Simulation summary

Formula; Symmetry; Case; Theory; Remark; Result
an extra Mg atom in amorphous MgSiO3; -; charge +2, mean over cells; r²SCAN; a learned potential made the glass; "Bader charge of Mg (at the start of migration) 1.77 e; net spin moment (at the start of migration) 0 μB; distance from Mg to its nearest atom (at the start of migration) 1.94 Å; strain energy of the glass (at the start of migration) 2.36 eV"
extra Mg atom in fluorosilicate glass (SiOF) with 7% F; -; q = +1, average of the lowest-energy sites of the cells; r²SCAN; the glass is a bond-switching model; "Bader charge of Mg 1.11 e; net spin moment 1 μB"
MgO (magnesium oxide); -; oxygen vacancy, q = 0; r²SCAN; leaves out electrons in basins with no nucleus; "Bader charge of Mg (mean over 6 atoms 2.1 Å from the defect's centre) 1.63 e; Bader charge of O (mean over 12 atoms 3.0 Å from the defect's centre) -1.68 e"
orthorhombic TiSi₂ (titanium disilicide); Fddd; magnesium diffusion via vacancies, substitutional on the Si site, paired with V_Si, lattice parameters a < b < c; r²SCAN; -; "Bader charge of Mg (in the lowest state) 1.53 e; magnetic moment of Mg (in the lowest state) 0.0 μB; relaxation volume (in the lowest state) 6.9 Å³; shortest Mg-Ti distance (in the lowest state) 2.65 Å; shortest Mg-Si distance (in the lowest state) 2.68 Å"
cubic IrAl; Pm3̄m; Mg_Ir at the (110) APB, R = 1/2[11̄1], after in-plane sliding away from the ideal structure; r²SCAN; -; "Bader charge of Mg (on the site nearest the fault plane) 1.60 e; distance from Mg to its nearest atom (on the site nearest the fault plane) 2.659 Å; Bader charge of Mg (far from the fault) 1.60 e; distance from Mg to its nearest atom (far from the fault) 2.64 Å; relaxation volume (far from the fault) 3.6 Å³"
added magnesium atom in amorphous SiO₂ of low density; -; q = +1, average of the lowest-energy sites of the cells; r²SCAN; the glass is a bond-switching model; "Bader charge of Mg 1.46 e; net spin moment 1 μB"
cubic NiAl (nickel monoaluminide); Pm3̄m; Mg_Al at the (110) APB, R = 1/2[11̄1], after in-plane sliding away from the ideal structure; r²SCAN; -; "Bader charge of Mg (on the site nearest the fault plane) 1.58 e; distance from Mg to its nearest atom (on the site nearest the fault plane) 2.532 Å; Bader charge of Mg (far from the fault) 1.60 e; distance from Mg to its nearest atom (far from the fault) 2.546 Å; relaxation volume (far from the fault) 3.2 Å³"
cubic Al₃Sc (scandium trialuminide); Pm3̄m; magnesium substituting for aluminum; r²SCAN; -; "Bader charge of Mg 1.47 e; magnetic moment of Mg 0.0 μB; relaxation volume 6.0 Å³; shortest Mg-Al distance 2.91 Å; shortest Mg-Sc distance 2.94 Å"
cubic Al (aluminum); Fm3̄m; (111) cleavage through a layer of substitutional Mg on Al sites, magnesium sheet concentration 3.63/nm², equivalent to 1 in every 4 primitive planar cells, neutral supercell, split at an interlayer distance of 2.30 Å and then relaxed, Mg on the exposed face; r²SCAN; -; "Bader charge of Mg 1.44 e; shortest Mg-Al distance 2.839 Å; height of Mg above the outermost host atom 0.33 Å"
cubic CoSi₂ (cobalt disilicide); Fm3̄m; Mgᵢ diffusion; r²SCAN; -; "Bader charge of Mg (in the lowest state) 1.63 e; magnetic moment of Mg (in the lowest state) 0.0 μB; relaxation volume (in the lowest state) 11.6 Å³; shortest Mg-Si distance (in the lowest state) 2.47 Å; shortest Mg-Co distance (in the lowest state) 2.62 Å"
cubic Cu (copper); Fm3̄m; (111) cleavage through a layer of substitutional Mg on Cu sites, magnesium sheet concentration 4.52/nm², equivalent to 1 in every 4 primitive planar cells, neutral supercell, split at an interlayer distance of 2.06 Å and then relaxed, Mg on the exposed face; r²SCAN; -; "Bader charge of Mg 1.41 e; shortest Mg-Cu distance 2.618 Å; height of Mg above the outermost host atom 0.68 Å"
AlN (aluminum nitride); -; hydrogen interstitial complexed with magnesium substituting for aluminum, charge 0, atom: Mg with 4 N at 2.01 to 2.13 Å, part of the defect; r²SCAN; -; Bader charge of Mg (ground state) 1.62 e
Mg_i in amorphous Si₂N₂O; -; net charge 0, mean of the cells; r²SCAN; a learned potential made the glass; "Bader charge of Mg (at the transition state of migration) 1.72 e; net spin moment (at the transition state of migration) 0 μB; distance from Mg to its nearest atom (at the transition state of migration) 1.90 Å; strain energy of the glass (at the transition state of migration) 6.70 eV"
TiAl3; I4/mmm; Mg migration by the vacancy mechanism, on Al's site, paired with a vacancy of Al; r²SCAN; -; "Bader charge of Mg (in the lowest state) 1.51 e; magnetic moment of Mg (in the lowest state) 0.0 μB; relaxation volume (in the lowest state) 2.7 Å³; shortest Mg-Al distance (in the lowest state) 2.79 Å; shortest Mg-Ti distance (in the lowest state) 2.81 Å"
Mg_i in amorphous AlN; -; q = +2, average of the lowest-energy sites of the cells; r²SCAN; a learned potential made the glass; "Bader charge of Mg 1.69 e; net spin moment 0 μB"
Ta; Im-3m; Mg on Ta's site at the top of the slip by 1/2[1-11] on (110); r²SCAN; -; "Bader charge of Mg (on the site nearest the fault plane) 1.52 e; distance from Mg to its nearest atom (on the site nearest the fault plane) 2.888 Å; Bader charge of Mg (far from the fault) 1.53 e; distance from Mg to its nearest atom (far from the fault) 2.923 Å; relaxation volume (far from the fault) 1.5 Å³"
GaN (gallium nitride); -; hydrogen interstitial complexed with magnesium substituting for gallium, charge 0, atom: Mg with 4 N at 2.02 to 2.16 Å, part of the defect; r²SCAN; -; Bader charge of Mg (ground state) 1.63 e
Nb; Im-3m; Mg on Nb's site at the top of the slip by 1/2[1-11] on (110); r²SCAN; -; "Bader charge of Mg (on the site nearest the fault plane) 1.48 e; distance from Mg to its nearest atom (on the site nearest the fault plane) 2.887 Å; Bader charge of Mg (far from the fault) 1.50 e; distance from Mg to its nearest atom (far from the fault) 2.931 Å; relaxation volume (far from the fault) 1.7 Å³"
an extra Mg atom in amorphous SiO2 with one OH group to six Si; -; charge +2, mean over cells; r²SCAN; the glass is a bond-switching model; "Bader charge of Mg (at the transition state of migration) 1.82 e; net spin moment (at the transition state of migration) 0 μB; distance from Mg to its nearest atom (at the transition state of migration) 2.07 Å; strain energy of the glass (at the transition state of migration) 2.23 eV"
monoclinic zirconia; P2₁/c; hydrogen interstitial complexed with magnesium substituting for zirconium, charge -1, atom: Mg with 7 O at 2.07 to 2.54 Å and 1 H at 2.11 Å, part of the defect; r²SCAN; -; Bader charge of Mg (ground state) 1.71 e
cubic ZnTe (zinc telluride); F4̄3m; Mg solute atom at an Zn lattice site, coherent TB on (111),, rotational twin, defect charge q = 0; r²SCAN; -; "Bader charge of Mg (on the site nearest the fault plane) 1.60 e; distance from Mg to its nearest atom (on the site nearest the fault plane) 2.759 Å; Bader charge of Mg (far from the fault) 1.60 e; distance from Mg to its nearest atom (far from the fault) 2.757 Å; relaxation volume (far from the fault) 10.0 Å³"
Mg_i in amorphous W₂N; -; initial guess: largest voids, structure relaxed, mean across sites; r²SCAN; a learned potential made the glass; "Bader charge of Mg (at rest) 1.68 e; Bader volume of Mg (at rest) 4.9 Å³; magnetic moment of Mg (at rest) 0.0 μB; distance from Mg to its nearest atom (at rest) 2.07 Å"
one magnesium atom on free-standing monolayer 1H-MoSe₂ with a vacancy of one molybdenum and all its six selenium neighbours; -; at the site where it adsorbs; r²SCAN+rVV10; -; "Bader charge of Mg 1.43 e; Hirshfeld moment of Mg 0.03 μB; net spin moment 2 μB; shortest Mg-Mo distance 3.10 Å"
Mg_i in amorphous Si₃N₄; -; q = 0, average of the lowest-energy sites of the cells; r²SCAN; "a learned potential made the glass; the guest binds to a flaw of the glass in some cells"; "Bader charge of Mg 1.72 e; net spin moment 0 μB"